With HSE06, we obtain for a defect pair of substitutional calcium on the aluminum site and substitutional beryllium on the aluminum site (CaAl–BeAl) in AlN (charge -1, spin 1/2, about C1 symmetry, nucleus: Al with 4 N at 1.85 to 1.92 Å, 1.92 Å from the atom with the most spin) (remark: the isotropic part lacks core polarization) an isotropic hyperfine parameter a for ²⁷Al of -22.7 MHz and a b(²⁷Al) = (A$_{∥}$ − A$_{iso}$)/2 of 0.84 MHz.